{"compound": "triclinic Y2Cu2Sn2Se5S", "space_group": "P1, triclinic", "method": "r2SCAN", "remark": "doubtful: the cells may differ in a second way, such as a distortion that only some of them made, so their differences needn't come from the stated change", "energy relative to the composition-weighted average of YCuSnS3 and YCuSnSe3 in their Ama2 forms [meV per atom]": 1.072}
{"compound": "monoclinic YCuSnSeS2", "space_group": "Cc, monoclinic", "method": "HSE06", "remark": "doubtful: it includes the strain energy of another functional's geometry", "energy relative to the composition-weighted average of YCuSnS3 and YCuSnSe3 in their Ama2 forms [meV per atom]": -3.824}